## kalsilite (AlKO4Si) [P63], +2% biaxial strain in the (0001) plane
GGA-PBEsol results
average ε_∞: 2.447
direction-averaged n(0): 1.564
optical birefringence (extraordinary minus ordinary): -0.011
experiment: unstrained AlKO4Si (kalsilite, P63): refractive index = 1.54 (at 589 nm, anisotropic crystal), size of the birefringence = 0.005 (at 589 nm)